DFT results

EAM (force field) run on Ag3 Ti1 (space group Pm-3m) finished: volume = 17.3 Å³ per atom